Calculated properties

Cu (Fm-3m), cleavage fracture on a (111) plane decorated with Y_Cu substitutional defects, 1 Y per 4 primitive in-plane unit cells (planar density 4.52 × 10¹⁴ cm⁻²), electrically neutral cell, fracture plane between layers initially 2.06 Å apart by r2SCAN+rVV10 on r2SCAN geometries (remark: not checked against measurements) -> change in the work of rigid separation from the pure host value, per yttrium atom -1.64 eV, ideal cleavage strength (rigid separation, estimated at the opening where the r2SCAN stress peaks) 11.8 GPa, relative change in cohesive strength vs. the pure crystal (estimated at the r2SCAN peak-stress separation) -50.9 %